DFT results

| compound | symmetry | case | method | remark | result |
|---|---|---|---|---|---|
| FeB-type TiSi (010) surface | - | 5.4 Å thin film | PBEsol | - | ⟨dNN⟩ 2.432 angstrom; slab thickness between the outermost nuclei 3.858 angstrom; min. internuclear distance 2.363 angstrom |
| TiMoCo2Si2 (010) surface | Pmc2_1 | 13.8 Å thin film | PBEsol | - | ⟨dNN⟩ 2.344 angstrom; slab thickness between the outermost nuclei 12.43 angstrom; min. internuclear distance 2.232 angstrom |
| AlB3P2As2 (11-20) surface | R3m | 3.4 Å thin film | LDA | - | ⟨dNN⟩ 1.938 angstrom; slab thickness between the outermost nuclei 2.708 angstrom; min. internuclear distance 1.822 angstrom |
| TiVFe2 | P4/mmm | (110) surface, 8.1 Å film | PBEsol | doubtful | ⟨dNN⟩ 2.391 angstrom; slab thickness between the outermost nuclei 6.429 angstrom; min. internuclear distance 2.281 angstrom |
| β-NiAl (110) surface | - | 8.2 Å thin film | PBE | - | ⟨dNN⟩ 2.459 angstrom; slab thickness between the outermost nuclei 6.284 angstrom; min. internuclear distance 2.417 angstrom |
| t-ZrO2 (100) surface | - | 5.4 Å thin film | PBE | - | ⟨dNN⟩ 2.066 angstrom; slab thickness between the outermost nuclei 3.999 angstrom; min. internuclear distance 2.027 angstrom |
| Pt3Ge (010) surface | C2/m | 11.7 Å thin film | PBEsol | - | ⟨dNN⟩ 2.483 angstrom; slab thickness between the outermost nuclei 11.10 angstrom; min. internuclear distance 2.401 angstrom |
| NbWB2 (010) surface | Amm2 | 4.8 Å thin film | LDA | - | ⟨dNN⟩ 2.025 angstrom; slab thickness between the outermost nuclei 3.105 angstrom; min. internuclear distance 1.767 angstrom |
| famatinite-type Cu3SbSe4 (100) surface | - | 8.6 Å thin film | PBE | - | ⟨dNN⟩ 2.409 angstrom; slab thickness between the outermost nuclei 8.398 angstrom; min. internuclear distance 2.333 angstrom |
| Ge2AsP | Cm | sheet, 1 monolayer | PBE+D3(BJ) | - | ⟨dNN⟩ 2.401 angstrom; vertical distance between the top and bottom atoms 5.040 angstrom; a-axis lattice constant 3.702 angstrom; b lattice parameter 21.54 angstrom |
| SbBr3 | C2/m | sheet, 1 monolayer | PBE+D3(BJ) | - | ⟨dNN⟩ 2.829 angstrom; vertical distance between the top and bottom atoms 3.303 angstrom; a-axis lattice constant 6.993 angstrom |
| NbWMoC3 | Amm2 | (010) surface, 8.9 Å film | PBE | - | ⟨dNN⟩ 2.135 angstrom; slab thickness between the outermost nuclei 7.266 angstrom; min. internuclear distance 2.003 angstrom |
| rock-salt NbC | Fm-3m | (110) surface, 9.4 Å film | PBEsol | - | ⟨dNN⟩ 2.158 angstrom; slab thickness between the outermost nuclei 7.856 angstrom; min. internuclear distance 2.080 angstrom |
| delta′-NbN (10-10) surface | - | 5.2 Å thin film | PBE | - | ⟨dNN⟩ 2.133 angstrom; slab thickness between the outermost nuclei 3.785 angstrom; min. internuclear distance 2.117 angstrom |
| InGaAl2N4 | Cm | (010) surface, 6.5 Å film | PBE | - | ⟨dNN⟩ 1.885 angstrom; slab thickness between the outermost nuclei 5.101 angstrom; min. internuclear distance 1.800 angstrom |
| zinc-blende GaN (110) surface | F-43m | 6.4 Å thin film | PBE | - | ⟨dNN⟩ 1.906 angstrom; slab thickness between the outermost nuclei 4.883 angstrom; min. internuclear distance 1.865 angstrom |
| HfTiO4 (110) surface | I4_1/amd | 7.1 Å thin film | PBEsol | - | ⟨dNN⟩ 1.866 angstrom; slab thickness between the outermost nuclei 6.731 angstrom; min. internuclear distance 1.802 angstrom |
| TaNb2HfC3 (11-20) surface | R3m | 7.9 Å thin film | PBE | - | ⟨dNN⟩ 2.129 angstrom; slab thickness between the outermost nuclei 6.690 angstrom; min. internuclear distance 2.058 angstrom |
| CoAg (11-20) surface | P-6m2 | 8.1 Å thin film | PBE | - | ⟨dNN⟩ 2.486 angstrom; slab thickness between the outermost nuclei 7.264 angstrom; min. internuclear distance 2.251 angstrom |
| NbS2 | P6_3mc | sheet, 4-layer slab | PBE+D3(BJ) | - | ⟨dNN⟩ 2.467 angstrom; vertical distance between the top and bottom atoms 20.71 angstrom; average layer-to-layer distance 5.865 angstrom |
| Cs2TaCl6 (111) surface | Fm-3m | 6.1 Å thin film | PBE | - | ⟨dNN⟩ 2.693 angstrom; slab thickness between the outermost nuclei 2.794 angstrom; min. internuclear distance 2.428 angstrom |
| B33 ZrNi | Cmcm | (001) surface, 10.2 Å film | PBE | - | ⟨dNN⟩ 2.592 angstrom; slab thickness between the outermost nuclei 7.989 angstrom; min. internuclear distance 2.566 angstrom |
| AlMo (010) surface | Cmmm | 8.7 Å thin film | PBE | - | ⟨dNN⟩ 2.651 angstrom; slab thickness between the outermost nuclei 6.713 angstrom; min. internuclear distance 2.594 angstrom |
| TaNbN | P3m1 | (11-20) surface, 6.2 Å film | PBEsol | - | ⟨dNN⟩ 2.071 angstrom; slab thickness between the outermost nuclei 4.608 angstrom; min. internuclear distance 2.008 angstrom |